{"formula": "MgAl6SiC4O4", "sg": "#6", "xc": "DFT-r2SCAN", "density [g/cc]": 3.05, "atomization energy per atom [eV/atom]": 5.84}
{"formula": "MgHf2ZrN4", "sg": "#139", "xc": "DFT-r2SCAN", "magnetization M [μB per atom]": 0.00}
{"formula": "K2C2", "sg": "#71", "xc": "r2SCAN+rVV10", "computed band-gap energy [eV]": 3.40}
{"formula": "beryllium-doped GaP with a dopant concentration of 10^17.85 cm⁻³, annealed at 550 °C after growth at 650 °C, an anion share of 0.57 and a hydrogen partial pressure of 10^−1 bar", "xc": "HSE (33% exact exchange) defect energies in mass action", "log10 of the p-type carrier density in 1/cm³": 17.77, "compensating charge density (log10 of the value in cm⁻³)": 13.97, "chemical potential excess over saturation [eV]": -0.0996}
{"formula": "delafossite AgCoO2", "sg": "#166", "case": "(01-15) slab, no spin", "xc": "r2SCAN+rVV10", "specific surface energy [J m-2]": 1.81}
{"formula": "SmPdAu2", "sg": "#59", "xc": "DFT-r2SCAN", "remark": "4f levels left out", "computed band-gap energy [eV]": 0.00}
{"formula": "BPSe4", "sg": "I-4", "xc": "r2SCAN+rVV10", "formation energy per atom [eV/atom]": -0.14}
{"formula": "LuCu4Be", "sg": "#160", "xc": "DFT-r2SCAN", "magnetization M [μB per atom]": 0.00}
{"formula": "BaSc2Te4", "sg": "Pnma", "xc": "an optimally tuned hybrid (PBE-based)", "short-range HFX fraction αSR (tuned) [%]": 37.8, "WF spread Ω for the orbital used to tune the hybrid [Å²]": 3.47}
{"formula": "Si: the Si(001) surface with 1 Ge and 2 Si added, structure 9a30ec", "xc": "PBEsol", "total energy change from the initial state [eV]": -0.82}
{"formula": "CsLa2H2S2", "sg": "#166", "xc": "DFT-r2SCAN", "average volume per atom [A^3/atom]": 25.1}
{"formula": "NdVO4", "sg": "P6222", "xc": "DFT-r2SCAN", "density [g/cc]": 4.17}
{"formula": "farringtonite Mg3(PO4)2", "sg": "#14", "measured": "density 2.76 g/cm³ (farringtonite, calculated X-ray density)", "xc": "DFT-r2SCAN", "density [g/cc]": 2.77, "energy relative to competing phases [meV per atom]": -53, "atomization energy per atom [eV/atom]": 5.51}
{"formula": "MgAl2Te4", "sg": "R-3m", "xc": "rev-vdW-DF2", "average volume per atom [A^3/atom]": 31.1}
{"formula": "Y2TeS2", "sg": "#71", "xc": "DFT-HSE06", "computed band-gap energy [eV]": 2.62}
{"formula": "VCoNi2", "sg": "#63", "xc": "DFT-r2SCAN", "formation energy per atom [eV/atom]": -0.16}